Simulation summary

N₂H₄(ads) → 2 NH₂(ads) on Mo(110) with 8.0 preadsorbed O atoms per nm², 1.12 nm² cell by r2SCAN+rVV10//rev-vdW-DF2 (remark: the same calculation in rev-vdW-DF2 missed its lab check on clean surfaces' barriers) -> forward activation barrier from the adsorbed reactant 0.63 eV, E_TS − E(separately adsorbed products) 3.04 eV, change in apparent activation energy relative to the clean surface, both measured from the gas phase 0.25 eV